First-principles data

When InS2Ti (P6_3/mmc) is calculated with r2SCAN, the bulk modulus is 47 GPa.